DFT results

According to rev-vdW-DF2, (CH₃)₂NNH₂* → CH₃N(CH₂)NH₂* + H* on ethylbenzene-precovered Ru(0001) (1.3 molecules/nm²) (1.59 nm² cell, PhEt: ethylbenzene) (remark: this method missed its lab check on clean surfaces' barriers) has an activation barrier relative to the adsorbed reactant of 0.73 eV.